First-principles data

crystal; case; functional; remark; result
(101)-oriented alpha-cristobalite SiO2 with 4.9 Q3 Si-OH surface sites per nm²; "band of the torsion of CH3 bonded to C (mixed with the skeletal bend at N bonded to two C and Hf; 2 modes per cell) at the reacting site after the step O-H* + Hf(NEt2)4 → O-Hf(NEt2)3* + HNEt2, in-plane cell area of 1.6 nm²"; PBEsol; "not checked against measurements; the product may have lower forms; less sure, as it couples to atoms that were held; rough, from few k-points"; in-plane IR intensity per cell (x + y) 15 km/mol
clean Si(001)-(2×1) surface; band of the umbrella of GeH3 bonded to Si (one mode per cell) at the reacting site after the step GeH4(g) → GeH3* + H* (at the two atoms of one dimer (bare Si and bare Sn)), in-plane cell area of 2.4 nm²; PBEsol; "not checked against measurements; the product may have lower forms; rough, from few k-points"; in-plane IR intensity per cell (x + y) 260 km/mol
amorphous InGaZnO4 surface with 6.9 OH groups per nm²; band of the O-H stretch of weakly hydrogen-bonded OH bonded to Ga and In (one mode per cell) at the reacting site after the step O-H* + Si2Cl6 → O-Si(SiCl3)Cl2* + HCl (SiCl3 = trichlorosilyl), in-plane cell area of 1.2 nm²; r²SCAN+rVV10; "not checked against measurements; one small patch, and a learned potential made the glass; the product may have lower forms"; infrared band strength per cell for out-of-plane polarisation 53 km/mol
β-Si3N4(0001) surface terminated with 6.0 NH2 and 6.0 NH per nm²; "band of the Si-N stretch of NH2 bonded to Si (mixed with the motion of the slab's own bonds; rock of NH2 bonded to Si; 8 modes per cell) at the reacting site after the step N-H* + MoCl5 → N-MoCl4* + HCl, in-plane cell area of 1.5 nm²"; PBEsol; "not checked against measurements; other bonds also changed, which the equation doesn't show; the product may have lower forms"; infrared band strength per cell for out-of-plane polarisation 75 km/mol